{"formula": "monoclinic HfO2", "sg": "P21/c", "case": "W on Hf's site next to Y on Hf's site, charge 0, spin 1/2, about C1 symmetry, nucleus: Hf with 7 O at 2.04 to 2.23 Å, 3.4 Å from the atom with the most spin", "xc": "PBEsol on HSE06 geometries", "remark": "hardly checked against measurements for such a metal; the isotropic part lacks core polarization", "¹⁷⁷Hf Fermi contact hyperfine interaction [MHz]": 31.1, "¹⁷⁷Hf anisotropic hyperfine parameter b (A∥ = a + 2b) [MHz]": 1.07}